First-principles data

Nb4VN5 (I4/m, tetragonal)
functional: SevenNet-l3i5 (machine-learned potential)
formation energy: -0.93 eV per atom

Zn2TeSe (P-4m2)
functional: PBE
remark: doubtful
mean electronic relative permittivity: 8.386

TiReS2Se2, sheet
functional: WC
density of states within about 0.2 eV of the Fermi level: 0.336 states/eV per atom

ordered Sr0.5Ca0.5NbO3 (P4/mmm, tetragonal)
functional: PBE
remark: without LO-TO splitting
highest zone-center phonon frequency: 696 cm⁻¹